crystal & space group & system & theory & result \\
\hline
BaCaTa$_{2}$O$_{6}$ & P4/mmm, tetragonal & neutral Vac$_\text{Ta}$ center, 40-atom cell & GAM & DOS within ~0.4 eV of E$_{F}$ 0.147 states/eV per atom \\
Ta$_{4}$Cr$_{3}$ & Cmmm, orthorhombic & Nb$_\text{Ta}$ center (15-fold site), 1 in 16 & HSE06 & energy of substitution 0.2 eV \\